DFT results

low-density amorphous structure of InGaZnO4 at 5.53 grams per cubic centimetre, Ga atom (bonded to 4 O; 2.60 Å from the defect) at interstitial H (charge -1; as a hydroxyl; nearest metals In at 2.6 Å, Ga at 2.6 Å, Ga at 3.1 Å, In at 3.3 Å and Ga at 3.4 Å) by DFT-r2SCAN (remark: such values missed their lab check; a learned potential made the glass; metals trap two of the electrons, and in HSE06 such forms are almost never as stable as charge +1) => quadrupole coupling C_Q of ⁷¹Ga -21.0 MHz, field-gradient asymmetry η 0.76